Sb3InGa2Se6Te3, 2D slab by SevenNet-l3i5+D3(BJ) (machine-learned potential) (remark: doubtful: the cell and its end members may not have kept one structure) -> mixing enthalpy ΔH_mix with respect to SbGaSe2Te and SbInSe2Te in the same 2D structure -2.165 meV/atom